The (10-13) surface of Fe2Co3Al (space group P-3m1) was studied in DFT-r2SCAN, where its vacuum work function equals 4.57 eV. ScIn3S6 (space group R3) was studied in r2SCAN+rVV10, where its ΔE_f equals -1.10 eV atom⁻¹. YMn2GeSi (space group I4mm) was studied in r2SCAN+DMFT at 600 K with a fixed double counting, where its percentage of magnetic-ion-derived states at the poorer edge of the DMFT gap E_g, reported as 0 if E_g is zero or set by a wide band equals 0.00 %. Within DFT-r2SCAN, a (102) slab of Ga6Hf3Mn2 (space group Pmmn, No. 59) is found to have a surface energy σ of 1.60 J/m².